{"compound": "ordered In0.75Ga0.25As0.75Sb0.25", "space_group": "Pm", "system": "point defect Hf_In (next to 2 As and 2 Sb), 1 out of 12", "method": "PBEsol", "remark": "doubtful", "substitution energy [eV]": 0.43}
{"compound": "Nb4TaIr11 intermetallic", "space_group": "Amm2", "system": "closely spaced dopants", "method": "r²SCAN+SOC", "density of states within about 0.4 eV of the Fermi level [states/eV per atom]": 0.498}
{"compound": "Ag3SbSe3", "space_group": "R-3", "system": "point defect Bi_Sb, 1 out of 4", "method": "SCAN+rVV10", "remark": "doubtful: it includes the strain energy of another functional's geometry", "substitution energy [eV]": -0.20}
{"compound": "Pt5PdZn4 intermetallic", "space_group": "P4/mmm", "system": "(110)-oriented surface, slab thickness = 7.9 Å", "method": "HSE06", "remark": "doubtful: it includes the strain energy of another functional's geometry", "surface energy [J/m²]": 1.68}
{"compound": "Sc3Pd2Ni intermetallic", "space_group": "P-3m1", "system": "(10-10)-oriented surface, slab thickness = 11.8 Å", "method": "SevenNet-0 (machine-learned potential)", "surface energy [J/m²]": 1.12}
{"compound": "MoPt3Cu2 intermetallic", "space_group": "P4/mmm", "system": "(101)-oriented surface, slab thickness = 5.3 Å", "method": "r2SCAN", "density of states within about 0.2 eV of the Fermi level [states/eV per atom]": 0.690}
{"compound": "Sn2Ge2Si3", "space_group": "Cm", "system": "point defect V_Sn^0 (next to 3 Si and 1 Sn), periodic cell with 42 atoms", "method": "r2SCAN", "remark": "doubtful: a label or description may not fit the structure that was computed", "mean outward shift of the defect site's first shell of neighbours [Å]": -0.773}
{"compound": "ZrTi5Co4Si6", "space_group": "Amm2", "method": "HSE06", "formation energy [eV per atom]": -0.68}
{"compound": "Ga4Rh2IrLa2Mg", "space_group": "I212121", "method": "r2SCAN", "volume [Å³ per atom]": 19.6}
{"compound": "cadmium hafnium fluoride (CdHfF6)", "system": "(001)-oriented slab, approximately 8 Å thick, with Br on the outermost F sites", "method": "PBEsol", "electron affinity [eV]": 4.66}
{"compound": "nickel vanadium oxide (NiVO4)", "space_group": "C2/m", "system": "(110)-oriented surface, slab thickness = 10.5 Å", "method": "PBEsol+DMFT", "largest lasting moment of a d shell in the paramagnet [μB]": 1.531, "largest instantaneous moment of a d shell [μB]": 1.692}
{"compound": "CaMg6Zn6", "space_group": "P6/mmm", "system": "(10-11) surface, 4.2 Å film", "method": "r²SCAN+D3(BJ)-ATM", "surface energy [J/m²]": 1.05}
{"compound": "Sc6As3PS2", "space_group": "C2/m", "system": "point defect P_As^0 (site 1 of 2), 36-atom cell, μi = μi(pure element)", "method": "r2SCAN", "formation energy [eV]": -0.25}
{"compound": "Sc2TeSe", "space_group": "P63/mmc", "method": "LDA", "density of states within about 0.4 eV of the Fermi level [states/eV per atom]": 0.484}
{"compound": "cadmium vanadium oxide (CdVO3)", "space_group": "Pnma", "system": "point defect v_O^0 (4-fold site), periodic cell with 40 atoms", "method": "HSE06", "largest shift of a host atom [Å]": 0.388}
{"compound": "NpOSe", "space_group": "P4/nmm", "system": "point defect V_Se^0, periodic cell with 24 atoms", "method": "PBEsol+U+D3(BJ)", "net spin moment of the cell [μB]": 26, "largest spin moment on one atom [μB]": 3.206}